DFT results

Ca2Al2S5 (P-3m1) was studied in PET-MAD-S 1.6+D3(BJ) (machine-learned potential), where its ΔEf equals -1.8 eV/atom.
RhPt6Ag3 (P3m1) was studied in r²SCAN, where its N(E) within ~0.2 eV of EF equals 0.884 states/eV per atom, its spin polarisation of the electronic states near the Fermi level equals -8.82 % and its maximum atom-resolved spin moment equals 1.352 μB.
Within HSE06, Zr2ZnO (Cmcm) is found to have a calculated band gap of 0.0 eV.
Within r2SCAN+rVV10, Fe2S3N (Cc) is found to have a ΔEf of -0.3 eV/atom.
Within r²SCAN, Ni9BiSb2O3 (P-3m1) is found to have a N(E) within ~0.4 eV of EF of 0.676 states/eV per atom.
SrBi2S4 (R-3m) was studied in LDA, where its electron effective mass equals 0.23 m0.
Within TM, V2SnO6 (P-31m) (spins ferromagnetic) is found to have a calculated band gap of 0.0 eV.
ordered Ge2.5Si2.5C2 (R3m) was studied in rMS-RPBEl (remark: doubtful: it includes the strain energy of another functional's geometry), where its ΔEf equals 0.5 eV/atom.
Ta2MoSi5C8 (R3m) was studied in PBEsol, where its average volume per atom equals 12 Å³ per atom.
Ga4Y3N7 (R3m) was studied in HSEsol, where its electron effective mass equals 0.34 m0.
Al2GaPAs2 (Imm2) was studied in LDA, where its average volume per atom equals 22 Å³ per atom.
Within PET-OMAD-S (machine-learned potential), In3B2As5 (Imm2) is found to have a Debye temperature ΘD from the average sound velocity of 309.4 K.
Ag2AlGaO4 (P2/m) was studied in r²SCAN, where its electron effective mass equals 0.42 m0.
Within PET-OMat-S (machine-learned potential), YMn3Ga9 (C2/m) (+1.5% uniaxial strain along [001]) is found to have a ΔE vs. the undeformed cell of 1.090 meV/atom and a σ_uniaxial (tensile > 0) of 1.503 GPa.
Cu6Hf2TaAs6 (P-31m) was studied in PET-MAD-S 1.6 (machine-learned potential), where its average volume per atom equals 17 Å³ per atom.
UCu2P2 (P-3m1) (+2.25% biaxial strain in the (10-10) plane, other dimensions held) was studied in PBEsol, where its mean distance to the closest neighbouring atom equals 2.428 Å, its minimum distance from Cu to its nearest neighbors equals 2.341 Å and its longest Cu bond length in the first coordination shell equals 2.411 Å.